Calculated properties

Q: What does HSE06 + spin-orbit coupling give for electrons in ZnGaAlSe4 (I-4)?
A: The (S²σ/τ)_max at T = 300 K subject to abs(S) ≥ 100 μV/K is 1.8 ×10¹⁰ W/(m K² s), the (S²σ/τ)_max at T = 600 K subject to abs(S) ≥ 100 μV/K is 7.0 ×10¹⁰ W/(m K² s) and the (S²σ/τ)_max at T = 900 K subject to abs(S) ≥ 100 μV/K is 26 ×10¹⁰ W/(m K² s).

Task: estimate the r²SCAN result for Na₄Ga₃Si₃O₁₂Br sodalite (T = 300 K).
Answer: 50% quantile of the κL-weighted phonon frequency distribution 35 cm⁻¹ and 90% quantile of the κL-weighted phonon frequency distribution 89 cm⁻¹

Task: estimate the r²SCAN result for MgIrO₄ (No. 30).
Answer: mean phonon frequency ⟨ω⟩ for Mg atoms 313 cm⁻¹, mean phonon frequency ⟨ω⟩ for Ir atoms 204 cm⁻¹ and mean phonon frequency ⟨ω⟩ for O atoms 472 cm⁻¹

Task: estimate the r2SCAN+U result for MnVO₃-I.
Answer: vibrational free energy at 50 K 67 meV/atom, vibrational free energy at 100 K 66 meV/atom, vibrational free energy at 200 K 58 meV/atom, vibrational free energy at 298 K 43 meV/atom, vibrational free energy at 600 K -39 meV/atom and vibrational free energy at 1000 K -202 meV/atom

Q: What does r²SCAN give for BaCr₂S₄ (No. 59) (T = 300 K)?
A: The 50% quantile of the κL-weighted phonon frequency distribution is 85 cm⁻¹ and the 90% quantile of the κL-weighted phonon frequency distribution is 193 cm⁻¹.

Q: What does r2SCAN + spin-orbit coupling give for holes in NaCuZrS₃ (No. 63) (remark: The undoped crystal's own electrons and holes change the coefficient by 10 μV/K or more up to 10¹⁸ per cm³ at 600 K and up to 10¹⁹ at 900 K, and the second set's often at heavier doping and lower temperature too. Those values hang on the gap, and on giving electrons and holes the same relaxation time. r2SCAN usually makes a gap too narrow. HSE06 gives these bands a gap of 1.40 eV)?
A: The Seebeck coefficient S at T = 300 K and doping concentration 1e+18 cm⁻³ is 546 μV K⁻¹, the Seebeck coefficient S at T = 300 K and doping concentration 1e+19 cm⁻³ is 348 μV K⁻¹, the Seebeck coefficient S at T = 300 K and doping concentration 1e+20 cm⁻³ is 155 μV K⁻¹ and the Seebeck coefficient S at T = 300 K and doping concentration 1e+21 cm⁻³ is 33 μV K⁻¹.

Task: estimate the r2SCAN+U result for Cu₂CoO₃ (No. 59).
Answer: enthalpy of formation -0.9 eV/atom

Q: What does PBEsol give for Fe₆AlGe (No. 123)?
A: The Drude plasma energy ħω_p in the majority-spin channel is 1.6 eV, the density of states at the Fermi energy in the majority spin channel is 0.07 per eV per atom, the majority-spin electron–phonon coupling constant λ is 0.056, the electron–phonon transport coupling constant λtr for majority-spin carriers is 0.06, the plasma frequency of the minority-spin carriers is 2.7 eV and the density of states at the Fermi energy in the minority spin channel is 0.39 per eV per atom.

Q: What does r²SCAN give for InNbO₄ (No. 12)?
A: The frequency of the highest polar LO mode is 990 cm⁻¹.

Task: estimate the r²SCAN result for podlesnoite (BaCa₂(CO₃)₂F₂).
Answer: average on-site harmonic force constant for barium 87 N/m, average on-site harmonic force constant for calcium 140 N/m, average on-site harmonic force constant for carbon 905 N/m, average on-site harmonic force constant for oxygen 386 N/m and average on-site harmonic force constant for fluorine 73 N/m

Task: estimate the r2SCAN+rVV10 result for CaHPO₃·H₂O (No. 14).
Answer: maximum phonon frequency 3493 cm⁻¹, maximum longitudinal phonon frequency at the Gamma point 3493 cm⁻¹, mean vibrational frequency 827 cm⁻¹, first-moment Debye temperature 1587 K, largest frequency gap in the phonon band structure 890 cm⁻¹ and zero-point energy (ZPE) 153.9 meV/atom

Task: estimate the r2SCAN+U result for CoSnF6 (R-3) (at 300 K).
Answer: cubic anharmonic force as a percentage of the harmonic force at classical thermal displacements 19, four-phonon share of heat-carrying phonon scattering in per cent 14 and percent of lattice heat conduction due to interband phonon tunneling 6

Q: What does r2SCAN + spin-orbit coupling give for Ag₂CdSnTe₃S (No. 8) (remark: The undoped crystal's own electrons and holes change the coefficient by 10 μV/K or more up to 10¹⁸ per cm³ at 300 K, up to 10¹⁹ at 600 K and up to 10²⁰ at 900 K, and the second set's often at heavier doping and lower temperature too. Those values, of which some even have their sign reversed, hang on the gap, and on giving electrons and holes the same relaxation time. r2SCAN usually makes a gap too narrow. HSE06 gives these bands a gap of 0.57 eV)?
A: The undoped Seebeck coefficient at 300 K in the density-of-states scattering model is -324 μV K⁻¹, the undoped Seebeck coefficient at 600 K in the density-of-states scattering model is -167 μV K⁻¹ and the undoped Seebeck coefficient at 900 K in the density-of-states scattering model is -111 μV K⁻¹.

Q: What does r2SCAN+U give for WMo2O6 (P42/mnm) (at 600 K)?
A: The phonon frequency below which 50% of the heat is carried for a grain size of 100 nm is 93 cm⁻¹ and the phonon frequency below which 90% of the heat is carried for a grain size of 100 nm is 239 cm⁻¹.

Q: What does r2SCAN+rVV10 give for Hg₂GeO₄ (No. 70) (T = 600 K)?
A: The 50% quantile of the κL-weighted phonon frequency distribution is 40 cm⁻¹ and the 90% quantile of the κL-weighted phonon frequency distribution is 147 cm⁻¹.

Task: estimate the r2SCAN + spin-orbit coupling result for conduction electrons in InAlO₃ (No. 62).
Answer: maximum PF/τ at 300 K 2.3 ×10¹⁰ W/(m K² s), maximum PF/τ at 600 K 6.2 ×10¹⁰ W/(m K² s) and maximum PF/τ at 900 K 11 ×10¹⁰ W/(m K² s)